First-principles data

SrRuFeB₂ [I4̄m2]
functional: SevenNet-l3i5 (machine-learned potential)
bulk modulus: 86 GPa

Sc₃Ir₃Rh₃Al₂Ga [Imm2]
functional: MACE-MPA-0 (machine-learned potential)
bulk modulus: 191 GPa

InGa₃Sb₄ [Amm2]
functional: PET-OMAD-S+D3(BJ) (machine-learned potential)
bulk modulus: 49 GPa

Hf₂TiSiO₈ [I4̄m2]
functional: r²SCAN
bulk modulus: 229 GPa

SrCaZrPbO6 [R3]
functional: SevenNet-0 (machine-learned potential)
bulk modulus: 115 GPa

RbNa2As [Fm-3m]
functional: GGA-PBEsol
bulk modulus: 22 GPa

Ru₂AlGa [P4/mmm]
functional: GGA-PBEsol
bulk modulus: 225 GPa

Mg₃Cd₃HfO₈ [C2/m]
functional: GGA-PBEsol
bulk modulus: 127 GPa

CoCu₂Al [Pmmm]
functional: GGA-PBEsol
bulk modulus: 179 GPa

NaZnCl₃ [Cmc2₁]
functional: r2SCAN+D3(BJ)
bulk modulus: 18 GPa

PoTe₃Se₈ [P2/m]
functional: rVV10
bulk modulus: 33 GPa

BaOsAsO6 [P312]
functional: MACE-MPA-0 (machine-learned potential)
remark: not the ground state
bulk modulus: 86 GPa

Pt₂CuGa₂ [P3̄m1]
functional: PET-OMat-S (machine-learned potential)
bulk modulus: 136 GPa

MgIrZn₂ [P4/mmm]
functional: GGA-PBEsol
bulk modulus: 135 GPa

MgRh₂ [Fd3̄m]
functional: HSEsol
bulk modulus: 179 GPa

NbNi₂Cu [P4/mmm]
functional: HISS
bulk modulus: 193 GPa

LiYAuAl [F4̄3m]
functional: PET-OMat-S (machine-learned potential)
bulk modulus: 82 GPa

AlHf₂Ti [P4/mmm]
functional: HSE
bulk modulus: 114 GPa

AgHg₂GaSe₂S₂ [Fmm2]
functional: PET-OMAD-S (machine-learned potential)
bulk modulus: 57 GPa

Hf3TiCN3 [P3m1]
functional: GGA-PBEsol
bulk modulus: 265 GPa

W₃Ta₄Mo₅ [Imm2]
functional: EAM (force field)
bulk modulus: 249 GPa

Fe₄TiSi₃ [P4/mmm]
functional: HISS
bulk modulus: 300 GPa

BeCdZn₂Se₄ [Cm]
functional: PET-MAD-S 1.6 (machine-learned potential)
bulk modulus: 59 GPa

MgCdAs₄ [P222₁], superlattice period 2 + 2
functional: PET-OMat-S (machine-learned potential)
bulk modulus: 34 GPa

MgZn₂CdTe₄ [Pm]
functional: GGA-PBEsol
bulk modulus: 44 GPa

BaBiO₂I [I4mm]
functional: GGA-PBEsol
bulk modulus: 41 GPa

LiCaRuGa₃ [R3m]
functional: HSE
bulk modulus: 84 GPa

GaAl₃BAs₅ [R3m]
functional: PET-OMat-S (machine-learned potential)
bulk modulus: 71 GPa

Rh₂CoAl₃ [P4/mmm]
functional: GGA-PBEsol
bulk modulus: 205 GPa

GeHfO4 [Cmmm]
functional: GGA-PBEsol
bulk modulus: 226 GPa
experiment: GeHfO4 (I41/a): bulk modulus 242 GPa

MoNiSi2 [P4/nmm]
functional: r²SCAN
bulk modulus: 207 GPa

NbWS₄ [C2/m]
functional: rVV10
bulk modulus: 51 GPa